Calculated properties

Calculations on gaseous Hf(SH)4 (name: tetrakis(sulfanyl)hafnium) with binary-encounter-Bethe (BEB) theory on G0W0 levels//ωB97X-D3(BJ) (remark: not checked against measurements) yield a maximum total ionisation cross section by electron impact of 21.5 Å² and an E(σ_max) for electron-impact ionization of 61 eV.

Calculations on gaseous MoO2(NH2)(iPr-amd) (name: amido(N,N'-diisopropylacetamidinato)dioxomolybdenum) with binary-encounter-Bethe (BEB) theory on Hartree-Fock orbitals with an ωB97M-V threshold (remark: not checked against measurements) yield a maximum total ionisation cross section by electron impact of 32.0 Å² and an E(σ_max) for electron-impact ionization of 82 eV.

Calculations on gaseous HCl (name: hydrogen chloride) with binary-encounter-Bethe (BEB) theory on G0W0 levels//ωB97X-D3(BJ) (remark: this method missed its lab check) yield a maximum total ionisation cross section by electron impact of 3.86 Å².

Calculations on gaseous NbMe (name: methylniobium) with binary-encounter-Bethe (BEB) theory on G0W0 levels//ωB97X-D3(BJ) (remark: not checked against measurements) yield a maximum total ionisation cross section by electron impact of 11.4 Å² and an E(σ_max) for electron-impact ionization of 57 eV.

With binary-encounter-Bethe (BEB) theory on Hartree-Fock orbitals with an ωB97M-V threshold, we obtain for gaseous BF(OH2) (name: aquafluoroboron) (remark: this method missed its lab check) a maximum total ionisation cross section by electron impact of 5.03 Å².

With binary-encounter-Bethe (BEB) theory on Hartree-Fock orbitals with an ωB97M-V threshold, we obtain for gaseous AlH3(AsH3) (name: (arsine)trihydridoaluminium) (remark: this method missed its lab check) a maximum total ionisation cross section by electron impact of 9.81 Å².

Calculations on gaseous RuOBr (name: bromooxoruthenium) with binary-encounter-Bethe (BEB) theory on G0W0 levels//ωB97X-D3(BJ) (remark: not checked against measurements; a ground state's spin is unsure) yield a maximum total ionisation cross section by electron impact of 11.4 Å² and an E(σ_max) for electron-impact ionization of 74 eV.

Calculations on gaseous Mg(OMe) (name: methoxomagnesium) with binary-encounter-Bethe (BEB) theory on G0W0 levels//ωB97X-D3(BJ) (remark: this method missed its lab check) yield a maximum total ionisation cross section by electron impact of 8.54 Å².

With binary-encounter-Bethe (BEB) theory on G0W0 levels//ωB97X-D3(BJ), we obtain for gaseous nPrNH2 (name: propylamine) (remark: this method missed its lab check) a maximum total ionisation cross section by electron impact of 11.7 Å².

With binary-encounter-Bethe (BEB) theory on Hartree-Fock orbitals with an ωB97M-V threshold, we obtain for gaseous Mo(CO)5(SMe2) (name: pentacarbonyl(dimethyl sulfide)molybdenum) (remark: not checked against measurements) a maximum total ionisation cross section by electron impact of 26.8 Å² and an E(σ_max) for electron-impact ionization of 84 eV.

Calculations on gaseous GeH3(SiMe3) (name: (trimethylsilyl)germane) with binary-encounter-Bethe (BEB) theory on G0W0 levels//ωB97X-D3(BJ) (remark: this method missed its lab check) yield a maximum total ionisation cross section by electron impact of 18.2 Å².

With binary-encounter-Bethe (BEB) theory on Hartree-Fock orbitals with an ωB97M-V threshold, we obtain for gaseous LiMe (name: methyllithium) (remark: this method missed its lab check) a maximum total ionisation cross section by electron impact of 6.31 Å².

Calculations on gaseous Cr(PF3) (name: (trifluorophosphine)chromium) with binary-encounter-Bethe (BEB) theory on G0W0 levels//ωB97X-D3(BJ) (remark: not checked against measurements) yield a maximum total ionisation cross section by electron impact of 11.3 Å² and an E(σ_max) for electron-impact ionization of 91 eV.

Calculations on gaseous AsH(SiH3) (name: hydrido(silyl)arsenic) with binary-encounter-Bethe (BEB) theory on Hartree-Fock orbitals with an ωB97M-V threshold (remark: this method missed its lab check) yield a maximum total ionisation cross section by electron impact of 9.06 Å².

With binary-encounter-Bethe (BEB) theory on G0W0 levels//ωB97X-D3(BJ), we obtain for gaseous GaCl2(OH2) (name: aquadichlorogallium) (remark: this method missed its lab check) a maximum total ionisation cross section by electron impact of 12.4 Å².

With binary-encounter-Bethe (BEB) theory on G0W0 levels//ωB97X-D3(BJ), we obtain for gaseous Ag(dmae) (name: (2-dimethylaminoethoxo)silver) (remark: not checked against measurements) a maximum total ionisation cross section by electron impact of 23.0 Å² and an E(σ_max) for electron-impact ionization of 78 eV.

With binary-encounter-Bethe (BEB) theory on Hartree-Fock orbitals with an ωB97M-V threshold, we obtain for gaseous SbO(OH)2 (name: dihydroxooxoantimony) (remark: this method missed its lab check) a maximum total ionisation cross section by electron impact of 8.21 Å².

Calculations on gaseous ScMe2 (name: dimethylscandium) with binary-encounter-Bethe (BEB) theory on G0W0 levels//ωB97X-D3(BJ) (remark: not checked against measurements) yield a maximum total ionisation cross section by electron impact of 12.2 Å² and an E(σ_max) for electron-impact ionization of 64 eV.

With binary-encounter-Bethe (BEB) theory on Hartree-Fock orbitals with an ωB97M-V threshold, we obtain for gaseous [Al(NMe2)3]2 (name: tris(dimethylamido)aluminium dimer) (remark: this method missed its lab check) a maximum total ionisation cross section by electron impact of 50.9 Å².

With binary-encounter-Bethe (BEB) theory on G0W0 levels//ωB97X-D3(BJ), we obtain for gaseous SnMe3(NiPr2) (name: (diisopropylamido)trimethyltin) (remark: this method missed its lab check) a maximum total ionisation cross section by electron impact of 34.8 Å².

With binary-encounter-Bethe (BEB) theory on G0W0 levels//ωB97X-D3(BJ), we obtain for gaseous Al(iPr)Cl2 (name: dichloro(isopropyl)aluminium) (remark: this method missed its lab check) a maximum total ionisation cross section by electron impact of 18.4 Å².

With binary-encounter-Bethe (BEB) theory on Hartree-Fock orbitals with an ωB97M-V threshold, we obtain for gaseous Fe(CO)3(thf) (name: tricarbonyl(tetrahydrofuran)iron) (remark: not checked against measurements) a maximum total ionisation cross section by electron impact of 21.3 Å² and an E(σ_max) for electron-impact ionization of 92 eV.

With binary-encounter-Bethe (BEB) theory on Hartree-Fock orbitals with an ωB97M-V threshold, we obtain for gaseous In(C5Me5)Me2 (name: dimethyl(pentamethylcyclopentadienyl)indium) (remark: this method missed its lab check) a maximum total ionisation cross section by electron impact of 34.8 Å².

Calculations on gaseous InCl(OH)2 (name: chlorodihydroxoindium) with binary-encounter-Bethe (BEB) theory on G0W0 levels//ωB97X-D3(BJ) (remark: this method missed its lab check) yield a maximum total ionisation cross section by electron impact of 11.3 Å².